When Mg<sub>2</sub>Hg<sub>3</sub>Zn<sub>2</sub>S<sub>7</sub> (magnesium mercury zinc sulfide) [No. 160] is calculated with HSE06, the calculated band gap is 1.5 eV. When C5 Si2 Ta2 Ti1 [No. 156] (external pressure of 15 GPa) is calculated with HSE06, the calculated band gap is 0.0 eV. We ran PBEsol on S1 Sn5 Te4 [No. 166] (+1% (10-10) biaxial strain) and found that its calculated band gap is 0.0 eV. We ran HSE06 on Ca1 Fe1 Ge1 O6 Sr1 [No. 216] (constrained to the SrCaFeSnO<sub>6</sub> lattice) and found that its calculated band gap is 0.0 eV. We ran PBEsol on Ti<sub>3</sub>Fe<sub>2</sub>Ag intermetallic [No. 123] and found that its calculated band gap is 0.0 eV. We ran HSE06 on C16 Co3 Cr1 N1 O14 [No. 11] (external pressure of 4 GPa) and found that its calculated band gap is 2.9 eV. When Mo2Ta2S3Te5 [P3m1] (on the lattice of Mo2V2S3Te5) is calculated with HSE06, the calculated band gap is 0.0 eV. We ran r2SCAN on CoNi<sub>2</sub>Ga intermetallic [No. 123] (-3% (001) biaxial strain) and found that its calculated band gap is 0.0 eV.